Calculated properties

With r2SCAN+rVV10, we obtain for theta-alumina a work of adhesion to Ag(111) (r2SCAN+rVV10) of 0.53 J/m2, a γ_int with Ag(111) (r²SCAN+rVV10) of 1.64 J/m2 and a Wad/W_coh with Ag(111) (r²SCAN+rVV10) of 0.23.
Calculations on Cs₂GeO₂Se (space group P1̄, no. 2) with r2SCAN+rVV10 yield a work of adhesion to Ag(111) (r2SCAN+rVV10) of 0.42 J/m2, a γ_int with Ag(111) (r²SCAN+rVV10) of 1.00 J/m2 and a Wad/W_coh with Ag(111) (r²SCAN+rVV10) of 0.18.
With r2SCAN+rVV10, we obtain for Ba₂HfTiO₆ (space group P4mm, no. 99) (partner: Ag(111), face: (1 1 0)) a work of adhesion to Ag(111) (r2SCAN+rVV10) of 0.87 J/m2 and a Wad/W_coh with Ag(111) (r²SCAN+rVV10) of 0.37.
With r2SCAN+rVV10, we obtain for calcium carbide (space group I4/mmm, no. 139) (partner: Ag(111), face: (0 0 1)) a work of adhesion to Ag(111) (r2SCAN+rVV10) of 1.11 J/m2, a Wad/W_coh with Ag(111) (r²SCAN+rVV10) of 0.47 and a γ_int with Ag(111) (r²SCAN+rVV10) of 0.83 J/m2.